Calculated properties

When germanium monoselenide (space group I4/mmm, #139) is calculated with r2SCAN+rVV10, the reflectance at 589 nm is 71.75 %, the extinction coefficient at 589 nm is 5.995, the n(193 nm) is 0.758 and the extinction coefficient at 193 nm is 1.314. In experiments on GeSe (Pnma), the refractive index is 4.25 (at 589 nm).